Calculated properties

[transition-state theory on r²SCAN+rVV10] a-SiO2 (4.1 OH/nm²), reaction O-H* + Ru(EtCp)2 → O-Ru(EtCp)* + EtCpH (Ru(EtCp)2 = bis(ethylcyclopentadienyl)ruthenium) at a full inhibitor layer of CF3COOH (bound by CF3COOH + OH* → C2O2F3* + H2O; 3.4 per nm²), less one molecule per cell,, 1.45 nm² cell, gas at 10 Pa (remark: not checked against measurements; an unconfirmed saddle; one patch of a glass that a learned potential made; the separated products may be too high; the slab has a lower form; with estimated vibrations): log10 of the net turnover frequency in s⁻¹ at 150 °C, neglecting competing reactions = -24.2, log10 of the net turnover frequency in s⁻¹ at 250 °C, neglecting competing reactions = -20.2, log10 of the net turnover frequency in s⁻¹ at 350 °C, neglecting competing reactions = -17.5